Simulation summary

## C2H7N3O2 [P-1], under biaxial strain of -1.2% in the (010) plane
MACE-MPA-0+D3(BJ) (machine-learned potential) results
strain energy: 0.327 meV per atom
mean biaxial stress (tension positive): -0.524 GPa

## VCo [Pm-3m], -1.5% axial strain in the [111] direction
PET-OMat-S (machine-learned potential) results
strain energy: 2.110 meV per atom
tension-positive uniaxial stress: -3.725 GPa

## Be2HgZnTeSe3 [Cm], -1.6% biaxial strain in the (001) plane
PET-MAD-S 1.6 (machine-learned potential) results
strain energy: 4.001 meV per atom
mean biaxial stress (tension positive): -1.741 GPa

## CuAu-type NbIr, under biaxial strain of -1.6% in the (100) plane
vdW-DF3-opt2 results
remark: doubtful
strain energy: 13.94 meV per atom

## Pb2ZrSnO6 [Pmm2], under biaxial strain of +1% in the (001) plane
SevenNet-l3i5+D3(BJ) (machine-learned potential) results
strain energy: 2.239 meV per atom
mean biaxial stress (tension positive): 2.455 GPa

## ZrMo2O8 [P-3m1], +2% axial strain in the [1-100] direction
rev-vdW-DF2 results
strain energy: 1.523 meV per atom
tension-positive uniaxial stress: 1.469 GPa

## L12 Au3Cu, under biaxial strain of +2% in the (110) plane
EAM (force field) results
strain energy: 7.155 meV per atom
mean biaxial stress (tension positive): 3.596 GPa

## Ge3SeTe2 [Pmmn], +2.4% uniaxial strain along [100]
BEEF-vdW results
strain energy: 3.044 meV per atom
tension-positive uniaxial stress: 1.492 GPa

## NaSrRhF6 [P312], +2.4% biaxial strain in the (0001) plane, other dimensions held
r2SCAN results
strain energy: 5.687 meV per atom
mean biaxial stress (tension positive): 2.956 GPa

## SnTe2 [Pa-3], under biaxial strain of +1.5% in the (111) plane
PBEsol results
strain energy: 0.382 meV per atom
mean biaxial stress (tension positive): 0.157 GPa

## Ta3Pd2 [I4/mmm], (100) in-plane biaxial strain of +3%, no out-of-plane cell relaxation
EAM (force field) results
strain energy: 32.31 meV per atom
mean biaxial stress (tension positive): 9.431 GPa

## NbW2Mo8 [C2/m], +2.4% biaxial strain in the (001) plane, other dimensions held
MACE-MPA-0 (machine-learned potential) results
strain energy: 36.23 meV per atom
mean biaxial stress (tension positive): 14.06 GPa